First-principles data

When interstitial O in Bi4Ge3O12 [I-43d] is calculated with r²SCAN with HSE06 band edges (remark: further charges may be stable), the (+1/0) defect level above the top of the valence band is 0.81 eV, the donor ionization energy (+1/0) is 4.15 eV, the (0/-2) defect level above the top of the valence band is 1.86 eV and the (0/-2) defect level below the bottom of the conduction band is 3.10 eV.

We ran r2SCAN on Ca6O8Ta [No. 225] and found that its V/N is 14.2 Å3/atom.

We ran DD-RSH-CAM on a W interstitial defect in wurtzite GaN (remark: further charges may be stable) and found that its (+5/+4) defect level above the top of the valence band is 0.66 eV, its (+5/+4) defect level below the bottom of the conduction band is 2.97 eV, its (+4/+3) defect level above the top of the valence band is 1.74 eV, its (+4/+3) defect level below the bottom of the conduction band is 1.90 eV, its (+3/+2) defect level above the top of the valence band is 1.84 eV and its (+3/+2) defect level below the bottom of the conduction band is 1.79 eV.

We ran r2SCAN on the (100) facet of AuRuSc2 [No. 123] (terminated by a half layer of RuAu over 2 Sc) and found that its average surface stress (fxx + fyy)/2 (positive in tension) is 0.7 N/m.

When B migration by the interstitial mechanism in WS2 (bulk 2H, charge -1) is calculated with r2SCAN (remark: this method missed its lab check), the Em in the (0 0 1) plane is 1.57 eV.

We ran HSE06 on S vacancy in BaAgScS3 [Pnma] (site 4c at 0.11 0.25 0.86) (remark: further charges may be stable) and found that its (+2/0) defect level above the top of the valence band is 0.53 eV and its (+2/0) defect level below the bottom of the conduction band is 1.35 eV.

When the (001) facet of Ge2Pd2Yb [No. 139] (terminated by Ge over 2 Pd) is calculated with r2SCAN, the work function is 4.46 eV.

We ran r²SCAN+rVV10 with HSE06 band edges on interstitial Te in Au3NbTe4 [P-43m] (in the growth that favours it most) and found that its charge-state +2 formation energy (EF at the VB maximum) is 1.86 eV, its charge-state +1 formation energy (EF at the VB maximum) is 2.22 eV, its charge-state 0 formation energy (EF at the VB maximum) is 2.22 eV, its charge-state -1 formation energy (EF at the VB maximum) is 3.11 eV and its charge-state -2 formation energy (EF at the VB maximum) is 4.87 eV.

We ran r²SCAN with HSE06 band edges on substitutional Br on the S site in Bi4Cu4S9 [No. 62] (direct coordinates 0.03 0.25 0.88, Wyckoff symbol 4c) (remark: further charges may be stable) and found that its (+1/-1) defect level above the top of the valence band is 1.49 eV and its (+1/-1) defect level below the bottom of the conduction band is 0.06 eV.

We ran r2SCAN on the (110) surface of MgZrNi2Bi2 [I-42d] (ending in MgZrNi2Bi2 over MgZrNi2Bi2) and found that its specific surface energy is 1.24 J m⁻².

When the (100) facet of HfO5SrV [No. 15] (terminated by O over O and SrHfVO, from the bulk band edges) is calculated with r²SCAN+U, the conduction band minimum below the vacuum level is 3.51 eV.

When the (011) surface of MgB12C2 [Imma] (ending in 2 B over Mg) is calculated with r2SCAN, the work function is 4.64 eV.

When the neutral O vacancy in junitoite (CaZn2Si2O7·H2O) (4a position, fractional coordinates 0, 0, 0.27, oxygen-rich environment) is calculated with r2SCAN, the defect formation enthalpy ΔHf is 3.42 eV.

When a random substitutional alloy of ZnSn0.625Si0.375P2 [No. 122] is calculated with r2SCAN, the mixing energy is 16.5 meV atom⁻¹, the Ω (regular solution model) is 0.282 eV per shared site, the mass density is 4.16 g/cm3 and the excess volume relative to Vegard's law is 0.0 %.

We ran r2SCAN on the (01-12) facet of Mg2Ni3P [No. 166] (terminated by a half layer of NiP over Mg) and found that its vertical relaxation of surface nickel (negative towards the centre of the slab) is -0.10 Å and its vertical relaxation of surface phosphorus (negative towards the centre of the slab) is -0.17 Å.

When the (110) facet of CdP2 [No. 33] (terminated by Cd over CdP2, from the bulk band edges) is calculated with r2SCAN, the ionisation energy is 4.92 eV.

We ran r2SCAN on the (100) facet of Ge3Ru2 [No. 60] (terminated by a half layer of Ge over Ge and 2 Ru, from the bulk band edges) and found that its ionisation energy is 4.61 eV.

When a Sc–Hf defect pair (Sc_Al–Hf_Al) in wurtzite AlN is calculated with HSE06 (remark: shallow levels aren't counted), the highest stable q is 1 e and the lowest stable net charge is -1 e.

When the (011) facet of C2H12F6N2O6P2U2 [No. 2] (terminated by HF over H and O) is calculated with r²SCAN+rVV10, the specific surface energy is 0.38 J m⁻².

When the (110) surface of CaAu [Cmcm] (ending in Au over Ca) is calculated with r2SCAN, the specific surface energy is 0.86 J m⁻².

When a random substitutional alloy of ZnIn2Se3Te [No. 82] is calculated with HSE06, the theoretical band gap in the presence of spin-orbit coupling is 1.49 eV, the theoretical bowing constant of the band gap is 1.34 eV and the bowing parameter b (with SOC) is 1.28 eV.

We ran r2SCAN on the (101) surface of Mn3Co4Ga [I4/mmm] (ending in Ga over Co) and found that its work function is 4.73 eV.

When the (100) surface of ScNiB4 [Pbam] (ending in B over ScNiB2) is calculated with r2SCAN, the average surface stress (fxx + fyy)/2 (positive in tension) is 1.5 N/m.

When Al vacancy in BaAl(BO3)F2 [P-62c] is calculated with r²SCAN with HSE06 band edges, the (-1/-2) defect level above the top of the valence band is 2.63 eV, the (-1/-2) defect level below the bottom of the conduction band is 5.67 eV, the (-2/-3) defect level above the top of the valence band is 3.41 eV and the (-2/-3) defect level below the bottom of the conduction band is 4.89 eV.

When the (101) surface of TiAl3 [I4/mmm] (ending in half a plane of Al over Al, Ti, Al and Ti) is calculated with r2SCAN, the work function is 4.36 eV.

When substitutional vanadium on the Si site in BaN2O2Si2 [No. 60] is calculated with r²SCAN with HSE06 band edges, the number of singly occupied orbitals in the +1 charge state is 0.00, the number of singly occupied orbitals in the 0 charge state is 1 and the number of singly occupied orbitals in the -1 charge state is 2.

When the (110) facet of CoFS [No. 10] (terminated by F over S) is calculated with r2SCAN, the average surface stress (fxx + fyy)/2 (positive in tension) is 0.6 N/m.

We ran r2SCAN on the neutral Rh vacancy in perovskite-type BErRh3 (Rh-rich conditions) and found that its defect formation enthalpy ΔHf is 1.26 eV.

When the (10-11) facet of F6NiPb [No. 148] (terminated by a half layer of Ni over F) is calculated with r²SCAN+U, the specific surface energy is 0.70 J m⁻².

We ran DD-RSH-CAM on a H interstitial defect in Ruddlesden-Popper O4SnSr2 [No. 139] and found that its (+1/-1) defect level above the top of the valence band is 4.55 eV and its (+1/-1) defect level below the bottom of the conduction band is 1.48 eV.

When the (11-1) facet of ordered ZnSiSb0.5As1.5 [No. 5] (terminated by SiAs over ZnAs, from the bulk band edges) is calculated with HSE06, the ionisation energy is 5.25 eV.

When the (100) facet of Mn3Ti5 [No. 123] (terminated by Ti2Mn2 over Ti3Mn) is calculated with r2SCAN, the work function is 3.70 eV.